Computed values

HSE06 predicts that Ru substitution at W paired with a neighbouring H adatom, free-standing 2D 2H-WS₂ (remark: a hybrid suits the metal reservoir poorly; a lower bound, as the guest's own compounds aren't counted; not checked against measurements) has a formation energy when neutral (W-rich, with Ru from hcp Ru and H from H2 gas) of 2.96 eV and a formation energy when neutral (S-rich, with Ru from hcp Ru and H from H2 gas) of 0.21 eV.